hcp silver in P63/mmc, substitutional Mg impurity, 1 in 36 by DFT (PBE) (remark: doubtful) -> density of states within about 0.4 eV of the Fermi level 0.255 states/eV per atom
GeSi3C3Sn in P3m1, In substituting for Si (next to 3 C), 1 in 12 by DFT-LDA -> density of states within about 0.4 eV of the Fermi level 0.090 states/eV per atom
Ge3SiSn2(010) surface in Cm, 6.4 Å film, hydrogen-capped by DFT (PBE) -> calculated band gap 1.18 eV
ordered Sb2Se0.5Te2.5 in C2/m, Si substituting for Sb (next to 2 Se and 4 Te), 12.5% Si by rev-vdW-DF2 -> lattice constant a 20.43 Å, lattice constant b 4.214 Å, lattice constant c 7.256 Å, mean distance from the doped site to its 6 nearest neighbours 2.928 Å, change in volume per atom -2.396 %
BaCu3Ga4 in P4/mmm, Co substituting for Cu (8-fold site), 16.7% Co by SCAN -> density of states within about 0.4 eV of the Fermi level 0.498 states/eV per atom
ordered Hg0.5Zn0.5Te(11-20) surface in R3m, 4.4 Å film by DFT (PBEsol) -> electron affinity 3.55 eV
Co6MoSi6(10-11) surface in P6/mmm, 7.3 Å film by r2SCAN meta-GGA -> calculated band gap 0.00 eV
hafnium oxide (HfO2) in Pca21, (100) surface, 10.4 Å film by HSE06@PBE (remark: doubtful: a label or description may not fit the structure that was computed) -> ionization energy 8.41 eV
Bi3Te2Se in P3m1 by PBE+D3(BJ) -> formation energy -0.24 eV per atom
GeMn2Ru(100) surface in Ama2, 4.1 Å film by DFT (PBEsol) -> surface energy 2.15 J/m²
MoNaO2(11-20) surface in R-3m, 8.5 Å film by r2SCAN meta-GGA -> density of states within about 0.2 eV of the Fermi level 0.348 states/eV per atom
MoNbS8W2 in Cm, P substituting for S (site 6 of 8), 6.25% P by r2SCAN+D3(BJ) -> lattice constant a 24.80 Å, lattice constant b 3.222 Å, lattice constant c 5.590 Å, mean distance from the doped site to its 3 nearest neighbours 2.410 Å, change in volume per atom -0.397 %
ordered Ga0.5Al1.5O3 in R3, neutral vacant Ga site, 40-atom cell by revPBE -> net spin moment of the cell 3 μB, largest spin moment on one atom 0.302 μB
HfSSe in C2/m, 2D slab, 1 layer by DFT (PBE) -> electron affinity 5.23 eV
ordered Mg0.5CdZn0.5SO in Amm2, N substituting for S (next to 2 Zn), 1 in 8 by DFT (PBE) -> net spin moment of the cell 0.926 μB, largest spin moment on one atom 0.310 μB
ordered Ge0.25Si0.75 in R3m, P substituting for Si (next to 3 Ge and 1 Si), under +4.5% of biaxial strain in the (0001) plane ({111} on the underlying cubic axes), 1 in 21 by GFN1-xTB (tight binding) -> calculated widest gap near the Fermi level 0.269 eV, calculated gap between filled and empty levels 0.000 eV